DFT (r2SCAN) gives MnTiCl6 in R-3 (remark: doubtful) a mean electron mass of 1.60 electron masses. r2SCAN+D3(BJ) gives rhombohedral Al₆MoO₁₂ in R-3, rhombohedral (remark: doubtful) a mean electron mass of 6.68 electron masses. HSE06+D3 predicts that cubic neon in Im-3m, cubic (+3% biaxial (001) strain at constant perpendicular cell length) has a mean electron mass of 0.78 electron masses. In experiments on unstrained Ne (solid, Fm-3m), the electron mass is 0.5 m_e (from Wannier series of Xe impurity, impurity exciton spectra). AK13 gives rhombohedral Y₃ScO₆ in R3, rhombohedral (-0.8% strain applied along the [0001] axis) a mean electron mass of 2.66 electron masses. TM gives monoclinic BeAs₂ in C2/c, monoclinic (under 16 GPa) (remark: doubtful) a mean electron mass of 0.36 electron masses. DFT (r2SCAN) predicts that MgLa2GeO6 in R-3 (-3% biaxial strain in the (0001) plane, other dimensions held) has a mean electron mass of 1.05 electron masses. DFT (r2SCAN) gives NaB6C in Amm2 (+1% biaxial strain in the (001) plane) a mean electron mass of 0.35 electron masses. hybrid DFT (HSE06) predicts that tetragonal MgK₂SnS₄ in P-42m, tetragonal has a mean electron mass of 0.35 electron masses. WC+SOC predicts that trigonal CaAg₂S₂ in P-3m1, trigonal has a mean electron mass of 0.14 electron masses. hybrid DFT (HSE06) gives Ga3Al3Sb2PAs3 in Cm (remark: doubtful) a mean electron mass of 0.24 electron masses. DFT-PBEsol predicts that monoclinic Cs₂CoSeSF in Cm, monoclinic (+1% strain applied along the [11-20] axis) (remark: doubtful: it relaxed to a cell whose proportions differ from the given one's by over 8%) has a mean electron mass of 0.80 electron masses. DFT (LDA) gives an isolated sheet of ordered GeSe₀.₅Te₀.₅ (uniaxial Δa/a_0 = -1.5%, with a the shortest lattice vector) a mean electron mass of 0.11 electron masses. HSE06+D3 predicts that C5H3BrN2Te2 in P1 (at 4 GPa) (remark: doubtful) has a mean electron mass of 0.34 electron masses. r2SCAN+D4 gives C5H10N10S2 in P-1 a mean electron mass of 2.86 electron masses. DFT-PBEsol predicts that monoclinic Sr₂SiTeSe₃ in P2₁/m, monoclinic has a mean electron mass of 0.50 electron masses. optPBE-vdW gives monoclinic ordered Cd₀.₅Zn₀.₅Te in Pm, monoclinic a mean electron mass of 0.07 electron masses. DFT-PBEsol predicts that InAl5P2As4 in P3m1 (at 2 GPa) has a mean electron mass of 0.34 electron masses. DFT (LDA) gives trigonal CoAu₃C₆N₆ in P-31m, trigonal a mean electron mass of 1.51 electron masses. rVV10 gives triclinic C₂H₁₄F₄O₅SeZr in P-1, triclinic (remark: doubtful) a mean electron mass of 3.80 electron masses. GLLB-SC predicts that monoclinic C₈H₁₂ in C2/c, monoclinic (under 2 GPa) has a mean electron mass of 1.35 electron masses. DFT (r2SCAN) gives rhombohedral sodium gallate in R-3m, rhombohedral a mean electron mass of 0.30 electron masses. r2SCAN+SOC gives orthorhombic lanthanum tantalate in Pbca, orthorhombic (under biaxial strain of -2.4% in the (001) plane) a mean electron mass of 0.57 electron masses. DFT (LDA) predicts that Ca3Al3Si2NbO14 in P321 (remark: doubtful) has a mean electron mass of 2.62 electron masses. GFN1-xTB (tight binding) predicts that B6As5Sb in Pm (-2% biaxial strain in the (100) plane) has a mean electron mass of 0.33 electron masses.